## sodium copper lanthanum phosphide (NaCu2LaP2) (space group P-3m1, no. 164)
BLYP results
electronic DOS in a window of about ±0.2 eV centered on the Fermi energy: 0.116 states/eV per atom